{"formula": "cubic InSb (110) with a hexagonal CdSe (101̄0) overlayer", "xc": "r2SCAN+rVV10 with HSE06 band edges", "valence offset (film less substrate) [eV]": -1.24, "conduction offset (film less substrate) [eV]": 0.126}
{"formula": "orthorhombic P₂O₅ (100) with a SiO₂ (001) [I4̄2d] overlayer, coincidence cell 2", "xc": "r2SCAN+rVV10 with HSE06 band edges", "valence offset (film less substrate) [eV]": -0.559, "conduction offset (film less substrate) [eV]": -0.339}
{"formula": "I4/mmm SnF4(001) on P63/mmc WSe2(0001), fit 2", "xc": "r2SCAN+rVV10 with HSE06 band edges", "valence offset (film less substrate) [eV]": -5.27, "conduction offset (film less substrate) [eV]": -1.15}
{"formula": "orthorhombic perovskite YScO₃ (001) with a rhombohedral NaLuS₂ (101̄4) overlayer", "xc": "r2SCAN+rVV10 with HSE06 band edges", "valence offset (film less substrate) [eV]": 0.907, "conduction offset (film less substrate) [eV]": -2.15}
{"formula": "cubic Mg₂Sn (110) with a tetragonal HgCdTe₂ (100) [zincblende (110)] overlayer", "xc": "r2SCAN+rVV10 with HSE06 band edges", "valence offset (film less substrate) [eV]": -1.05, "conduction offset (film less substrate) [eV]": -0.655}
{"formula": "tetragonal CaHCl (001) with a B1 LiH (100) overlayer, coincidence cell 2", "xc": "r2SCAN+rVV10 with HSE06 band edges", "valence offset (film less substrate) [eV]": 2.31, "conduction offset (film less substrate) [eV]": 1.35}
{"formula": "cubic ZnS (110) with a half-Heusler TaRuSb (110) overlayer", "xc": "r2SCAN+rVV10 with HSE06 band edges", "valence offset (film less substrate) [eV]": 1.16, "conduction offset (film less substrate) [eV]": -0.994}
{"formula": "hexagonal Sr₃GaN₃ (0001) with a trigonal ZrSe₂ (0001) overlayer", "xc": "r2SCAN+rVV10 with HSE06 band edges", "valence offset (film less substrate) [eV]": 0.0696, "conduction offset (film less substrate) [eV]": -0.506}
{"formula": "tetragonal BaWO₄ (001) with a rhombohedral Ba₂NF (101̄4) overlayer", "xc": "r2SCAN+rVV10 with HSE06 band edges", "valence offset (film less substrate) [eV]": 4.24, "conduction offset (film less substrate) [eV]": -0.137}
{"formula": "tetragonal SnO₂ (100) with a cubic NaCl (100) overlayer, coincidence cell 2", "xc": "r2SCAN+rVV10 with HSE06 band edges", "valence offset (film less substrate) [eV]": 0.548, "conduction offset (film less substrate) [eV]": 4.38}
{"formula": "P-3m1 Mg3Sb2(0001) on R-3m YOF(0001)", "xc": "r2SCAN+rVV10 with HSE06 band edges", "valence offset (film less substrate) [eV]": 5.64, "conduction offset (film less substrate) [eV]": -0.499}
{"formula": "tetragonal Sr₄P₂O (001) with a cubic SrTe (100) overlayer", "xc": "r2SCAN+rVV10 with HSE06 band edges", "valence offset (film less substrate) [eV]": 0.0168, "conduction offset (film less substrate) [eV]": 0.309}